Calculated properties

Q: What does GGA-PBEsol give for Tl2MgZnH6 in Fm-3m, cubic (+0.8% (110) biaxial strain)?
A: The CBM effective mass is 0.25 m_e.

Q: What does AM05 give for CaZnPI in R3m, rhombohedral?
A: The CBM effective mass is 0.48 m_e.

Task: estimate the GGA-PBE result for Ba2ZrTiO6 in Fm-3m (-0.5% uniaxial strain along [111]) (remark: doubtful: the result may have an error that comes from the set-up or the analysis).
Answer: CBM effective mass 0.65 m_e

Q: What does GGA-PBE give for ordered Ge0.5Si0.5O2 in P-3m1, trigonal (at 6 gigapascals)?
A: The CBM effective mass is 0.51 m_e.